DFT results

Crystal, System, Theory, Remark, EA [eV]
ZnCaCl₄, "isolated sheet, +3% in-plane biaxial strain", r2SCAN, -, 3.78
GeSb₂Se₄, isolated sheet, LDA, doubtful, 5.09
As₂S₃, isolated sheet, r2SCAN+D3(BJ), -, 3.36
ordered SnS₀.₅Se₀.₅, "isolated sheet, uniaxial strain ε_yy = +3.2%, y in-plane and ⊥ shortest lattice vector", PBE, -, 3.45
SnZrSe₄, "isolated sheet, +1.5% in-plane biaxial strain", HSE06, -, 6.30
GaIn₅Se₆, "isolated sheet, +2% in-plane biaxial strain", PBEsol, -, 4.54
GeSnS₂Se₂, isolated sheet, PBEsol, -, 5.57
Bi₂Se₂Te, "isolated sheet, +0.75% in-plane biaxial strain", HSE06@PBE, -, 4.77
Bi₃SbSe₂Te₄, "isolated sheet, -0.75% in-plane biaxial strain", RPBE, doubtful, 4.43
W₂HfS₃Se₃, isolated sheet, r2SCAN, doubtful, 5.39
Pb2SSe, sheet, HSE06@PBE, -, 2.76
ordered W₀.₅Mo₀.₅S₂, isolated sheet, HSEsol, "doubtful: the step to a band edge, which was taken from another method's bands, may not hold here", 5.83
Si₃H, "isolated sheet, -2% in-plane biaxial strain", HSE06, -, 3.32
BiSbSTe₂, "isolated sheet, +3% in-plane biaxial strain", PBE, doubtful, 4.77
PtZr₂S₃Se₃, isolated sheet, rVV10, -, 4.97
GeTe, isolated sheet, LDA, -, 3.67
ZrS₂, isolated sheet, PBEsol, -, 5.34
CaCl₂, isolated sheet, LDA, -, 2.68
GaS, "isolated sheet, uniaxial strain of +1% in the sheet plane, transverse to the shortest primitive vector, no Poisson relaxation", r2SCAN, -, 3.80
CdCoBr4, sheet, PBE, -, 5.70
PtSe₂, "isolated sheet, uniaxial strain ε_yy = +4%, y in-plane and ⊥ shortest lattice vector", PBEsol, -, 4.45
PtSnS₂Se₂, isolated sheet, PBEsol, doubtful, 4.57
Mo2SeS3, "sheet, -1.6% uniaxial strain along a shortest lattice vector", PW91, -, 3.96
ordered InSe₀.₅S₀.₅, isolated sheet, LDA, doubtful, 4.69